{"formula": "reaction Ir(cod)(Cp)* → Ir(Cp)* + cod* on Ir(111) precovered with 1.2 (Cp) per nm²", "case": "1.61 nm² cell, cod: 1,5-cyclooctadiene", "xc": "optB88-vdW//rev-vdW-DF2", "remark": "the same calculation in rev-vdW-DF2 missed its lab check on clean surfaces' barriers; a stray imaginary mode, so a lower structure may lie near; DFT didn't follow the whole path", "forward barrier Ea,fwd, referenced to the adsorbed reactant [eV]": 2.23, "TS energy vs. gas-phase reactant [eV]": 0.97}
{"formula": "elementary step Cu(C₂H₅)* → Cu(C₂H₄)* + H* on the Al/Cu-terminated θ-CuAl₂(101) surface", "xc": "RPBE//rev-vdW-DF2", "forward barrier Ea,fwd, referenced to the adsorbed reactant [eV]": 1.10}
{"formula": "*CH₃CHNCH₃ → *CH₃CNCH₃ + *H on Ni₂Al₃(10-11) (Al-terminated)", "xc": "optB88-vdW//rev-vdW-DF2", "remark": "the same calculation in rev-vdW-DF2 missed its lab check", "forward barrier Ea,fwd, referenced to the adsorbed reactant [eV]": 0.57, "TS energy vs. gas-phase reactant [eV]": -1.82}
{"formula": "the reaction Ru(CH3)Cp(CO)2* → Ru(CH3)Cp(CO)* + CO* on Ru(0001) precovered with 7.5 NH per nm²", "case": "1.59 nm² cell", "xc": "RPBE//rev-vdW-DF2", "remark": "the layer has a lower arrangement that the search missed; the reactant is unbound in this method, so this means little", "forward barrier Ea,fwd, referenced to the adsorbed reactant [eV]": 0.13}
{"formula": "dissociation of adsorbed Al(N(CH₃)₃) into adsorbed Al and adsorbed N(CH₃)₃ on the Al-terminated NiAl(100) surface", "xc": "optB88-vdW//rev-vdW-DF2", "remark": "the same calculation in rev-vdW-DF2 missed its lab check", "forward barrier Ea,fwd, referenced to the adsorbed reactant [eV]": 0.84}
{"formula": "SiH₃CH₃(ads) → SiH₂CH₃(ads) + H(ads) on NiSi₂(111) (Si termination, Si precoverage 15.6 nm⁻²)", "case": "simulation cell of 1.15 nm² in the surface plane", "xc": "rev-vdW-DF2", "remark": "this method missed its lab check on clean surfaces' barriers", "forward barrier Ea,fwd, referenced to the adsorbed reactant [eV]": 0.81, "TS energy vs. gas-phase reactant [eV]": 0.57, "transition-state energy relative to that on the clean surface, both referenced to the gas phase [eV]": 0.12}
{"formula": "cleavage reaction H₂O₂(a) → 2 OH(a) on the PF₃-covered Rh(111) facet (3.0 PF₃ per square nanometre)", "case": "simulation cell of 1.01 nm² in the surface plane", "xc": "optB88-vdW//rev-vdW-DF2", "remark": "the same calculation in rev-vdW-DF2 missed its lab check on clean surfaces' barriers", "forward barrier Ea,fwd, referenced to the adsorbed reactant [eV]": 0.10, "activation barrier for the back reaction starting from separately adsorbed products [eV]": 2.89}
{"formula": "dissociation of SiCl₂I* into SiCl₂* and I* on the Si-terminated HfSi(210) surface (lattice parameters b < c < a)", "xc": "rev-vdW-DF2", "remark": "this method missed its lab check", "forward barrier Ea,fwd, referenced to the adsorbed reactant [eV]": 0.09}
{"formula": "the reaction AlH(CH3)2Cl* → AlH(CH3)Cl* + CH3* on Al/Ru-terminated RuAl(110)", "xc": "RPBE//rev-vdW-DF2", "remark": "only an estimate, as no saddle converged; further bonds break past the saddle", "forward barrier Ea,fwd, referenced to the adsorbed reactant [eV]": 0.08}
{"formula": "reaction SiH3N(CH3)2* → N(CH3)2* + SiH3* on Si-terminated CoSi2(111) precovered with 3.4 (EtCp) per nm²", "case": "simulation cell of 1.49 nm² in the surface plane", "xc": "rev-vdW-DF2", "remark": "this method missed its lab check on clean surfaces' barriers; the layer has a lower arrangement that the search missed", "forward barrier Ea,fwd, referenced to the adsorbed reactant [eV]": 1.51, "TS energy vs. gas-phase reactant [eV]": 1.12}
{"formula": "reaction Si2H6* → 2 SiH3* on Si-terminated PtSi(011) (axes b < a < c) precovered with 15.8 Si per nm²", "case": "simulation cell of 1.58 nm² in the surface plane", "xc": "RPBE//rev-vdW-DF2", "remark": "the search may have missed a lower arrangement of the layer; the reactant is unbound in this method, so this means little", "forward barrier Ea,fwd, referenced to the adsorbed reactant [eV]": 1.14}
{"formula": "cleavage of CCCC(CF)O* into CCCC(C)O* and F* on Al/Cu-terminated η2-CuAl(001) (setting with b shortest and a longest)", "xc": "optB88-vdW//rev-vdW-DF2", "remark": "the same calculation in rev-vdW-DF2 missed its lab check; the surface itself rearranges", "forward barrier Ea,fwd, referenced to the adsorbed reactant [eV]": 0.44}
{"formula": "SiF₄* ⟶ SiF₃* + F* on the Si-terminated ZrSi₂(021) surface (c < a < b)", "xc": "optB88-vdW//rev-vdW-DF2", "remark": "the same calculation in rev-vdW-DF2 missed its lab check; DFT didn't follow the whole path", "forward barrier Ea,fwd, referenced to the adsorbed reactant [eV]": 0.26, "TS energy vs. gas-phase reactant [eV]": -0.02}
{"formula": "cyclo[C(CH₃)N(CH₃)SiN(CH₃)]* → SiN(C(CH₃)(NCH₃))(CH₃)* over the (111)-oriented Ni surface", "xc": "optB88-vdW//rev-vdW-DF2", "remark": "the same calculation in rev-vdW-DF2 missed its lab check", "forward barrier Ea,fwd, referenced to the adsorbed reactant [eV]": 0.43}
{"formula": "*SiF₂I₂ → *SiFI₂ + *F on Mo₅Si₃(110) (Si-terminated)", "xc": "rev-vdW-DF2", "remark": "this method missed its lab check; the path may rise further; only an estimate, as no saddle converged", "forward barrier Ea,fwd, referenced to the adsorbed reactant [eV]": 0.09, "TS energy vs. gas-phase reactant [eV]": -0.49}
{"formula": "the reaction AlH3(N(CH3)3)* → AlH2(N(CH3)3)* + H* on Al-terminated Al3Ti(110) precovered with 17.1 Al per nm²", "case": "1.4 nm² cell", "xc": "RPBE//rev-vdW-DF2", "remark": "the saddle has no imaginary mode on a rigid slab", "forward barrier Ea,fwd, referenced to the adsorbed reactant [eV]": 0.23, "TS energy vs. gas-phase reactant [eV]": 0.07, "transition-state energy relative to that on the clean surface, both referenced to the gas phase [eV]": 0.54}